First-principles data

Q: What does r2SCAN give for a (11-20) slab of RbBrF6 (rubidium hexafluoridobromate(V)) (R-3m, no. 166) (11.7 Å thin film)?
A: The CBM depth below vacuum is 4.42 eV.